Computed values

We ran DFT-PBEsol on Ti₂CN (#59) and found that its unit-cell edge length a is 3.002 Å, its unit-cell parameter b is 4.245 Å, its cell length c is 6.018 Å, its volumetric mass density is 5.274 g/cc, its ⟨d_NN⟩ is 2.113 Å and its shortest nearest-neighbor distance is 2.103 Å. Experimentally, MoP (P-6m2) has a = 3.222, c = 3.191 Å (hexagonal) and a density of 7.2 g/cm³ (X-ray). When WC-type molybdenum phosphide is calculated with DFT-PBEsol, the unit-cell edge length a is 3.206 Å, the cell length c is 3.170 Å, the volumetric mass density is 7.470 g/cc, the ⟨d_NN⟩ is 2.437 Å and the shortest nearest-neighbor distance is 2.437 Å. We ran DFT-PBEsol on lanthanum yttrium oxide (#156) and found that its unit-cell edge length a is 3.782 Å, its cell length c is 5.918 Å, its volumetric mass density is 6.246 g/cc, its ⟨d_NN⟩ is 2.309 Å and its shortest nearest-neighbor distance is 2.202 Å. Measurements on RbBe2BO3F2 (R32) find a = 4.434, c = 19.758 Å (R32, single crystal, X-ray diffraction). We ran DFT-r2SCAN on RbBe₂BO₃F₂ (#155) and found that its unit-cell edge length a is 4.442 Å and its cell length c is 19.74 Å. When Cl substituting for S in Cd2SSe (P-4m2) (under +3% of biaxial strain in the (001) plane, 1 in 8) is calculated with DFT-PBEsol, the unit-cell edge length a is 4.341 Å, the cell length c is 5.781 Å, the average distance from the dopant site to its 4 nearest neighbors is 2.805 Å and the relative change in volume per atom is 1.629 %. As measured, Mo3TlTe3 (P63/m) has a = 9.441 Å. When Mo₃TlTe₃ (#176) is calculated with DFT-PBEsol, the unit-cell edge length a is 9.428 Å, the cell length c is 4.553 Å, the volumetric mass density is 8.291 g/cc, the ⟨d_NN⟩ is 2.837 Å and the shortest nearest-neighbor distance is 2.629 Å. When W₂MoSi₆ (#21) is calculated with DFT-PBE, the unit-cell edge length a is 4.617 Å, the unit-cell parameter b is 8.005 Å and the cell length c is 6.636 Å. We ran DFT-PBE on In₂GaAlN₄ (#6) and found that its unit-cell edge length a is 5.529 Å, its unit-cell parameter b is 3.367 Å, its cell length c is 5.833 Å, its volumetric mass density is 5.846 g/cc, its ⟨d_NN⟩ is 1.982 Å and its β (conventional cell) is 90.04 °. When CdZn₅S₃Te₃ (#156) is calculated with DFT (LDA), the unit-cell edge length a is 4.034 Å and the cell length c is 20.09 Å. We ran DFT-PBEsol on Ta substituting for Zr in ZrNbO4 (P-4m2) (1 in 4) and found that its unit-cell edge length a is 3.560 Å, its cell length c is 5.032 Å, its average distance from the dopant site to its 4 nearest neighbors is 1.933 Å and its relative change in volume per atom is -0.438 %. When Zr at the Ti position (ZrTi) in TaTiCN (#123) (1 out of 8) is calculated with DFT-PBE, the unit-cell edge length a is 3.109 Å, the cell length c is 4.398 Å, the average distance from the dopant site to its 6 nearest neighbors is 2.253 Å and the relative change in volume per atom is 1.551 %. We ran DFT-PBE on As at the Si position (AsSi) (next to 2 Si and 8 Ta) in Ta₃WSi₂ (#5) (25% As doping) and found that its unit-cell edge length a is 7.992 Å, its unit-cell parameter b is 6.113 Å, its cell length c is 7.998 Å, its average distance from the dopant site to its 10 nearest neighbors is 2.650 Å and its relative change in volume per atom is 1.132 %. We ran DFT (LDA) on TaNbO₅ (#6) and found that its unit-cell edge length a is 3.817 Å, its unit-cell parameter b is 3.835 Å and its cell length c is 6.745 Å. We ran DFT-r2SCAN on Ba at the Sr position (BaSr) in SrCd₂As₂ (#164) (1 out of 6) and found that its unit-cell edge length a is 4.494 Å, its cell length c is 7.506 Å, its average distance from the dopant site to its 6 nearest neighbors is 3.263 Å and its relative change in volume per atom is 1.202 %. We ran DFT-PBEsol on TiTaC2 (R-3m) and found that its unit-cell edge length a is 3.098 Å, its cell length c is 15.12 Å, its volumetric mass density is 10.02 g/cc, its ⟨d_NN⟩ is 2.182 Å and its shortest nearest-neighbor distance is 2.175 Å. When Ge at the Ga position (GeGa) in calcite-type gallium borate (#167) (1 out of 8) is calculated with DFT-r2SCAN, the unit-cell edge length a is 4.591 Å, the cell length c is 14.31 Å, the average distance from the dopant site to its 6 nearest neighbors is 2.075 Å and the relative change in volume per atom is 1.632 %.